First-principles data

[r²SCAN on HSE06 geometries] beta-gallium oxide, substitutional Si impurity at the Ga site neighboring a substitutional Fe impurity at the Ga site, charge +1, spin 5/2, on the Ga site with 4 O at a mean 1.84 Å and the Ga site with 6 O at a mean 2.00 Å, about Cs symmetry, nucleus: Ga with 4 O at 1.83 to 1.86 Å, 3.28 Å from the atom with the most spin, mean of 2 alike: nuclear quadrupole coupling constant (NQCC) of gallium-69 = 13.1 MHz, integrated spin magnetization in the atom's Voronoi volume = 0.006 electrons
[HSE06 hybrid DFT] wurtzite gallium nitride, substitutional Mg impurity at the Ga site neighboring a substitutional Al impurity at the Ga site, charge 0, spin 1/2, about C1 symmetry, nucleus: Ga with 4 N at 1.91 to 1.96 Å, 5.0 Å from the atom with the most spin (remark: may not be the lowest state of this charge; not fully relaxed; the cell is far too small for this state): nuclear quadrupole coupling constant (NQCC) of gallium-69 = -10.8 MHz, nuclear quadrupole coupling asymmetry η = 0.31, integrated spin magnetization in the atom's Voronoi volume = -0.001 electrons, local s-channel spin population (PAW-sphere projection) = -0.002 electrons, d contribution to the site's PAW-sphere spin magnetisation = 0.003 electrons